compound  space group  case  functional  remark  result  observed
Ba2AuP  R3m  -  DFT (PBEsol)  -  heat of formation -0.82 eV per atom  -
Hf8CN4  R-3m  Hf-site W (W_Hf) (3-fold site), 1 out of 32  DFT (r2SCAN)  -  a-axis lattice constant 6.397 Å; c lattice constant 15.75 Å; doped-site bond distance d_avg, averaged over the 3 nearest neighbours 2.219 Å; relative change in volume per atom -0.699 %  -
AuSn4Sb  C2/c  (001) surface, 8.8 Å thick  DFT (r2SCAN)  -  workfunction 4.19 eV  -
Ba2UMnS4O2  I4/mmm  -  SOGGA  -  magnetization M 0.50 μB per atom  -
Y3IrCu2Al3  P-62m  -  SevenNet-0 (machine-learned potential)  -  Voigt–Reuss–Hill shear modulus 21.98 GPa; aggregate Young's modulus Y (VRH) 60.88 GPa; stiffness matrix element C11 112.1 GPa; stiffness matrix element C12 66.42 GPa; stiffness matrix element C13 79.05 GPa; stiffness matrix element C33 127.5 GPa  -
L12 MnPt3  Pm-3m  Pt-site Nb (Nb_Pt), 1 out of 24  hybrid DFT (HSE06)  doubtful  cell spin magnetic moment 39.15 μ_B  -
Co3Zn  R-3m  -  hybrid DFT (HSE06)  doubtful: it includes the strain energy of another functional's geometry  heat of formation -0.04 eV per atom  -
LaInOSe2  P4/nmm  (100) surface, 6.1 Å thick  PET-MAD-S 1.6 (machine-learned potential)  -  surface energy per unit area 0.69 J/m²  -
HCdOF  Pmn21  -  DFT (PBEsol)  -  heat of formation -1.54 eV per atom  -
V3Ru  Fm-3m  neutral vacant vanadium site (Va_V) (next to 4 Ru and 4 V), periodic cell with 32 atoms  DFT (r2SCAN)  -  mean radial displacement of the defect's first coordination shell (positive outward) -0.051 Å; maximum host-atom displacement Δr_max 0.141 Å  -
IrCo5Ni  I4mm  (100) surface, 6.3 Å thick  DFT (PBEsol)  -  workfunction 4.65 eV  -
In2BiSe4  Imma  In-site Ge (Ge_In) (6-fold site), 1 out of 8  DFT (PBEsol)  -  ΔE_sub 0.45 eV  -
Y2Pt3AuAl4  P-4m2  Pt-site Cu (Cu_Pt) (4-fold site), 1 out of 12  DFT (PBEsol)  -  ΔE_sub 1.37 eV  -
Hf4NiAl  P4/mcc  neutral Ni antisite on the Al site (Ni_Al), periodic cell with 24 atoms  r²SCAN+rVV10  -  electronic DOS in a window of about ±0.4 eV centered on the Fermi energy 1.174 states/eV per atom  -
Ga3N2P  P3m1  Si substituting for Ga (next to 1 N), 1 in 12  DFT (r2SCAN)  -  electronic DOS in a window of about ±0.4 eV centered on the Fermi energy 0.114 states/eV per atom  -
Ge4Si5C3  P3m1  neutral vacant Si site (Va_Si) (site 2 of 5), periodic cell with 48 atoms  DFT (r2SCAN)  -  electronic DOS in a window of about ±0.4 eV centered on the Fermi energy 0.163 states/eV per atom  -
Cs2TaCl6  P-3m1  -  DFT (LDA)  -  heat of formation -1.89 eV per atom  Cs2TaCl6 (Fm-3m): formation enthalpy -1711 kJ/mol, or -1.97 eV/atom (single crystal, 298 K)
Sr2Ca3Bi2O2  P-4m2  -  r²SCAN50  doubtful: it includes the strain energy of another functional's geometry  ΔE_mix vs. P4/mmm Sr5Bi2O2 and P4/mmm Ca5Bi2O2 10.51 meV atom⁻¹  -
HfZr3O8  P-4m2  Y substituting for Zr (site 1 of 2), 8.33% Y  DFT (PBEsol)  doubtful: the moment doesn't fit the electron count, so bands are partly filled on this k-mesh  cell spin magnetic moment 0.832 μ_B; highest spin magnetic moment among all atomic sites 0.042 μ_B  -
yttrium fluoroselenide (YSeF)  P21/m  Se-site I (I_Se) (site 4 of 4), 1 out of 16  r²SCAN+rVV10  -  ΔE_sub 1.78 eV  -
Ti3Al7  C2/m  (110) surface, 7.5 Å film  DFT (PBEsol)  -  electronic DOS in a window of about ±0.2 eV centered on the Fermi energy 0.538 states/eV per atom  -
YBiCl6  C2  Cl-site S (S_Cl) (site 2 of 3), 1 out of 24  r²SCAN+D3(BJ)  -  cell spin magnetic moment 1 μ_B  -
Nb2Ru2Al  C2/m  -  DFT (r2SCAN)  doubtful: a label or description may not fit the structure that was computed  a-axis lattice constant 8.234 Å  -
Mg4Pd2GaAl  P-6m2  Pd-site Pt (Pt_Pd) (next to 3 Al and 8 Mg), 1 out of 8  hybrid DFT (HSE06)  -  ΔE_sub -0.85 eV  -
AgZnVO4  I-4  -  hybrid DFT (HSE06)  -  a-axis lattice constant 5.174 Å; c lattice constant 8.191 Å; mass per unit volume 4.365 g cm⁻³; average distance from each atom to its closest neighbor 1.837 Å; minimum nearest-neighbour distance 1.702 Å  -
Pb6S2TeSe3  C2  -  TPSSh  doubtful: it includes the strain energy of another functional's geometry  ΔE_mix vs. C2/m Pb3SSe2 and C2/m Pb3STe2 6.110 meV atom⁻¹  -
Ge2Se3  C2/m  -  hybrid DFT (HSE06)  -  theoretical band gap 0.00 eV  Ge2Se3 (amorphous): optical gap 1.8 eV
BaTiRhP2  I-4m2  neutral vacant Ti site (Va_Ti), periodic cell with 25 atoms  DFT (PBEsol)  -  electronic DOS in a window of about ±0.4 eV centered on the Fermi energy 0.573 states/eV per atom  -
Pt2Ni  I4/mmm  (001) surface, 22.0 Å thick  rVV10  -  theoretical band gap 0.00 eV  -
Co2Ni3Cu  P-3m1  (0001) surface, 18.2 Å thick  r²SCAN+rVV10  -  magnetization M 0.98 μB per atom  -
Sn2F3Cl  P213  Cl-site Br (Br_Cl), 1 out of 4  DFT (LDA)  -  theoretical widest gap in the density of states around EF 3.195 eV; theoretical E_LUMO − E_HOMO 3.195 eV  -
TaSeTe  P3m1  two-dimensional (2D) nanosheet, number of layers: 4  TM  -  electronic DOS in a window of about ±0.2 eV centered on the Fermi energy 0.645 states/eV per atom  -